Simulation summary

| Formula | Symmetry | System | Functional | Electron affinity [eV] |
|---|---|---|---|---|
| Ga3P2As | P3m1, trigonal | (11-20) surface plane, 7.7 Å film | HSE06@PBE | 3.88 |
| PbCdSe2 | Pmn21, orthorhombic | (100) surface plane, 8.1 Å film | GGA-PBEsol | 4.02 |